- thermal ALD cycle WCl6/purge/O2/purge/H2/purge for W growth on W(110), doses: 10 Pa for 2 s then 100 Pa for 10 s then 100 Pa for 10 s, with 5 s purges: a mean-field microkinetic model on optB88-vdW//rev-vdW-DF2 (worse than guessing on published processes) (remark: this model missed its lab check; saturation is unsure, as dense layers rebuild the surface; no growth of W, with solid W17O47 favoured; that may be false, as this functional puts deposition too far uphill) net W loading per cycle at T = 100 °C 0.00 atoms/nm², net W loading per cycle at T = 200 °C 0.00 atoms/nm², net W loading per cycle at T = 300 °C 0.00 atoms/nm², net W loading per cycle at T = 400 °C 0.00 atoms/nm²